Computed values

ordered InSb0.5As0.5 (P-4m2, tetragonal), antimony 3d5/2 core state | DFT-HSE06 | electron binding energy with the Fermi level taken as zero: 524.63 eV